DFT results

Calculations on L21 AlNbRu2 with PBEsol, Reuss's bound at 300 K yield a Reuss bulk modulus at 300 K by PBEsol of 243 GPa.
With r2SCAN, we obtain for K2CdSnS4 (I-4) a formation energy of -1.02 eV/atom.
Calculations on KBeF3 (Pnma) with r²SCAN+rVV10 yield a density of 2.51 g/cm³, an energy above competing phases of 4 meV/atom and a cohesive energy of 4.90 eV/atom.
Calculations on Ba2MoNbO6 (Fm-3m) (NSP calculation) with r2SCAN yield a formation energy of -2.87 eV/atom.
With r2SCAN, we obtain for InKS2 (C2/c) a net magnetic moment of 0.00 μB/atom.
With r2SCAN, we obtain for Br6Cs2CuY (Cm) a theoretical least direct gap of 3.01 eV.
Calculations on Cd2Na3Pb2Tb (Fmm2) with r2SCAN yield a density of 6.92 g/cm³, an energy above competing phases of 45 meV/atom and a states at Fermi level of 0.27 per eV per atom.
Calculations on HMgPd3 (Pm-3m) with r2SCAN yield a density of 9.01 g/cm³, a cohesive energy of 3.72 eV/atom and a states at Fermi level of 0.65 per eV per atom.
With r²SCAN+rVV10, we obtain for AlF4Li (I-4) a density of 1.46 g/cm³, an energy above competing phases of 168 meV/atom and a cohesive energy of 5.00 eV/atom.
With r2SCAN, we obtain for BaGa6 (Cmmm) a formation energy of -0.28 eV/atom.
With r²SCAN+rVV10, we obtain for Mg5Cd3Ta4O18 (P3) a theoretical least direct gap of 4.19 eV.
Calculations on InLiPd4Si (P4/mmm) with r2SCAN yield a bulk modulus of 137 GPa.
Calculations on Al2As2Ge (Imm2) (temperature: 300, grain: 50) with Boltzmann equation in PET-MAD, on a structure that the potential relaxed and DFT didn't yield a share of the lattice thermal conductivity that is tunnelling between modes at 300 K by the Boltzmann equation in a learned potential of 1 %, a share of the heat-carrying phonons' scattering that is by four-phonon collisions at 300 K by the Boltzmann equation in a learned potential of 11 %, a free path beyond which half of the heat is carried at 300 K by the Boltzmann equation in a learned potential of 289.1 nm and a mean lattice thermal conductivity in grains of 50 nm at 300 K by the Boltzmann equation in a learned potential of 9.42 W/(m K).
With HSE06, we obtain for K3S3Sn (C2/m) a theoretical least direct gap of 3.19 eV.
Calculations on CuLi5NiSi2 (P21/m) with r2SCAN yield a net magnetic moment of 0.00 μB/atom.
With r²SCAN, for the best-conducting or the mean polarisation, we obtain for B6Th (Pm-3m) (remark: above a zero of ε1 at 2.08 eV that is too damped to count) an energy of the lowest plasmon for the best-conducting or the mean polarisation of 10.83 eV.
With r2SCAN, we obtain for Li11O8P (P-42m) a net magnetic moment of 0.00 μB/atom.
With r2SCAN, we obtain for In2MgP4Si (I-42m) (remark: without LO-TO splitting) a highest zone-center phonon frequency of 459 cm-1.
With PBEsol, we obtain for AlGe2Ir2 (P-3m1) a theoretical band gap of 0.00 eV.
Calculations on LuO6Y3 (Ia-3) (temperature: 300) with Boltzmann equation in PET-MAD, on a structure that the potential relaxed and DFT didn't yield a mean lattice thermal conductivity at 300 K by the Boltzmann equation in a learned potential of 9.60 W/(m K), a lattice thermal conductivity in its best direction at 300 K by the Boltzmann equation in a learned potential of 9.60 W/(m K), a lattice thermal conductivity in its worst direction at 300 K by the Boltzmann equation in a learned potential of 9.60 W/(m K), a ratio of the best direction's lattice thermal conductivity to the worst's at 300 K by the Boltzmann equation in a learned potential of 1.00, a mean lattice thermal conductivity with one isotope of each element at 300 K by the Boltzmann equation in a learned potential of 9.60 W/(m K) and a mean width of the phonons, as a share of their frequency, at 300 K by the Boltzmann equation in a learned potential of 1.5 %.
With r2SCAN, we obtain for KTa4O8F5 (C2221) a net magnetic moment of 0.00 μB/atom.
Calculations on Bi2TaO5F (Pca21) with r2SCAN yield a formation energy of -2.27 eV/atom.
Calculations on F2GeS (I-4m2) with an optimally tuned hybrid (PBE-based, with a spin-orbit correction) yield a theoretical excess of the least direct gap over the band gap, by the optimally tuned hybrid of 0.19 eV.
With r²SCAN+rVV10, we obtain for CdIn4Lu2Sn (I4/mmm) a width of the hyperbolic range of photon energy of 0.00 eV, a chroma C* of 3, a lightness L* of 88, a redness a* of -1, a yellowness b* of 3 and a least plasma energy over polarisations of 5.36 eV.